| Formula | Space group | Case | Functional | Remark | Result |
|---|---|---|---|---|---|
| O-site vacancy in the amorphous phase of SnO2 | - | site-averaged (3 sites, 2 Sn per O site), EF = CBM, vs ½O2 | DFT-HSE06 | a learned potential made the glass; not checked against measurements | formation energy of the defect in the +2 charge state 1.36 eV |
| fragmentation of the adsorbed aluminum amidinate Al(Me-amd)(CH3)2 into adsorbed Al(Me-amd)(CH3) and adsorbed CH3 on RuAl(110) terminated by a plane of aluminum and ruthenium atoms | - | Me-amd: N,N'-dimethylacetamidinate | harmonic transition-state theory on optB88-vdW//rev-vdW-DF2 | the same calculation in rev-vdW-DF2 missed its lab check on barriers | log10(kf/s⁻¹) at 200 °C 11.1; log10(kf/s⁻¹) at 300 °C 11.4; log10(kf/s⁻¹) at 400 °C 11.6; common logarithm of the rate constant of the back reaction in s⁻¹ per site, at 300 °C and unit coverages 7.1; log10 of the reaction probability per gas-surface collision at 300 °C 0.0 |
| Pt on Ni's site in amorphous Ni50Ta50 | - | mean over sites | PBEsol on r2SCAN geometries | the same calculation in r2SCAN missed its lab check; a learned potential made the glass; only 2 sites gave a value; sites were chosen for an easy hop of the host's atom | vacancy-hop activation energy relative to Ni self-diffusion (migration barrier difference minus binding energy) -0.01 eV |
| a-In–Ga–Zn–O with cation ratio In:Ga:Zn = 2:1:3 | - | O atom (bonded to 2 In and 1 Zn at 1.98 to 2.15 Å), pristine, quenched model 4 | DFT-r2SCAN | such values missed their lab check; a learned potential made the glass | ¹⁷O C_Q -3.57 MHz; asymmetry parameter of the nuclear quadrupole interaction 0.32 |
| Al-site In near the a-Al2O3/a-In3GaZn2O8 interface | - | 0.4 Å from interface 1 in a-In3GaZn2O8, coordinated by 5 O | DFT-HSE06 | one site in one model | total spin magnetization in charge state 0 0.00 μB; d(In–O), shortest bond of the In atom, q = 0 2.019 angstrom; IAO charge of the In atom, charge state 0 1.23 e |
| silanol-terminated SiO2 (α-cristobalite, (101) face) with 4.9 single ≡Si–OH sites per nm² | - | C atom (in C9H17N2O3Zr; bonded to H, 2 C and Zr; C-C 1.42 to 1.49 Å, C-Zr 2.43 Å; one of 2 alike) of the adsorbed product of the step O-Zr(C5H5)(NMe2)2* + O3 → O-Zr(NMe2)2(C5H5O3)* (earlier: ZrCp(NMe2)3 binds at O-H and loses NMe2 as HNMe2), coverage 0.61 × 10¹⁴ cm⁻² | r2SCAN ΔSCF on r2SCAN+rVV10 geometries | its lab check passed, but had no case like this; the product may have lower forms | C 1s binding energy (referenced to the vacuum level of the adsorbate-free surface, calibrated to one measured line) 289.85 eV |
| I-adsorbed Si(111) (θ = 5.2 I/nm², clean starting surface: 2×2 with adatoms and rest atoms) | - | removal of one surface atom as SiI(g), simulation cell with a 1.53 nm² cross-section parallel to the surface | r2SCAN+rVV10 | not checked against measurements; a rebuilt layer, which a real surface needn't reach; an upper bound | lowest-energy removal cost among the sites examined, any ligands taken off the surface 3.88 eV |
| polar orthorhombic HfO2 (space group Pca2_1) with 6.25% of the cations replaced by La and 6.25% by Ta | - | ε = 0% (biaxial), (001) film, Hf28La2Ta2O64 SQS supercell, uniform P reversal, oxygen moving across the cation planes via a Pbcm structure | DFT-r2SCAN | not checked against measurements | ΔEsw (switching barrier) 167.5 meV per formula unit; ΔE(reversed − initial), same dopant site occupancy 0.4 meV per formula unit; Ps = ΔP/2 along the c axis 70.3 μC cm⁻² |
| a-In–Ga–Zn–O with cation ratio In:Ga:Zn = 10:1:1 | - | O atom (neighbours In at 2.16 Å (which has 5 O), In at 2.18 Å (5 O), Zn at 2.22 Å (5 O), In at 2.29 Å (6 O); 2.15 Å from the defect) at an O vacancy (charge +2; the missing O was bonded to 2 In and 1 Zn; nearest metals Zn at 1.7 Å, In at 2.5 Å, In at 2.6 Å, In at 3.4 Å and In at 3.5 Å), 1 eV line broadening, absolute energy scale set by the measured peak of ZnO | LAK with a full core hole on r2SCAN geometries | not checked against measurements; a learned potential made the glass | O K-edge XANES peak height (absolute cross section, peak 1 of 3) 1.04 Mb; oxygen K-edge photoabsorption cross section at peak 2 of 3 0.59 Mb; oxygen K-edge X-ray absorption cross section at peak 3 of 3 0.56 Mb |
| titanium monosilicide | Pnma, No. 62 | I at an interstitial site (I_i), I kicks out one Si and occupies its site, I2 partial pressure of 1 bar, neglecting compound formation | PBEsol on rescaled r2SCAN geometries | not checked against measurements; the lowest interstitial has a host atom off its site, which may take a high barrier to reach; in the undisturbed crystal it would dissolve less, bind to vacancies much more strongly and perhaps move faster; the small cell strains the interstitial, raising its energy | log₁₀ solubility of I (I/host atomic ratio) at 100 °C -105.1; log₁₀ solubility of I (I/host atomic ratio) at 400 °C -60.4; log₁₀ solubility of I (I/host atomic ratio) at 800 °C -39.6 |
| isolated W adatom on Cu(110) under 1.5% biaxial compressive strain | - | - | transition-state theory on PBEsol with r2SCAN+rVV10's prefactor | not checked against measurements; the adatom is metastable, as it's lower once it enters or rearranges the surface; the adatom is partly embedded, or the surface buckles under it; the prefactor is assumed, and may be tenfold off | per-path rate constant for hopping in the lowest-barrier direction at 25 °C 1.2e+09 s⁻¹; per-path rate constant for hopping in the lowest-barrier direction at 100 °C 6.7e+09 s⁻¹; per-path rate constant for hopping in the lowest-barrier direction at 250 °C 4.7e+10 s⁻¹; per-path rate constant for hopping in the lowest-barrier direction at 400 °C 1.4e+11 s⁻¹ |
| bare CoSi2(111), ending in a Si-Co-Si trilayer | - | ordered monolayer of the thiol C8H18S (R-SH → RS* + ½ H2, R = octyl), 4.1 molecules per nm², 2 per cell | r2SCAN+rVV10 on rev-vdW-DF2 geometries | not checked against measurements | grafting energy per molecule from the vapour onto the ungrafted surface (favourable when negative) -2.04 eV; bare-surface work function Φ0 5.34 eV |